ScHfAu4 (#123) | SOGGA | calculated electronic band gap 0.00 eV
Sr3PbO4 (I4mm) | DFT-HSE06 | calculated electronic band gap 3.10 eV